First-principles data

| Formula | System | Theory | Result |
|---|---|---|---|
| hcp Au(0001) surface | 21.9 Å thick | GGA-PBEsol | mean distance to the nearest neighbour 2.877 Å; distance between the film's outermost nuclei 19.28 Å; shortest distance between two atoms 2.877 Å |
| FeNi | (110)-oriented slab, ~10 Å thick, outermost Fe replaced by Ru | GGA-PBEsol | mean distance to the nearest neighbour 2.443 Å; height between the outermost atoms 8.866 Å; distance from a replaced site to the nearest atom of the rest of the film 2.486 Å |